First-principles data

DD-RSH-CAM run on monoclinic gallium oxide, Na substitutional on Ga, 4i Wyckoff site, 6 O neighbours, mean distance 1.99 Å (remark: the host's gap may be too wide) finished: (4+/3+) level relative to the valence band maximum = 1.26 eV, (4+/3+) level's depth below the conduction band minimum = 4.48 eV, (+/−) level relative to the valence band maximum = 1.80 eV, (+/−) level's depth below the conduction band minimum = 3.94 eV, (−/2−) level relative to the valence band maximum = 2.81 eV, (−/2−) level's depth below the conduction band minimum = 2.93 eV